DFT results

* hydroxylated α-cristobalite SiO2(101) (single silanols, 4.9 OH/nm²), band of the scissor of CH2 bonded to C and Zn (one mode per cell) at the reacting site after the step O-SiMe3* + ZnEt2 → O-ZnEt* + SiMe3Et (earlier: SiMe3(NMe2) binds at O-H and loses NMe2 as HNMe2), 1.6 nm² cell: rev-vdW-DF2 (remark: not checked against measurements; the product may have lower forms) infrared intensity (per cell, field normal to the surface) 3.4 km/mol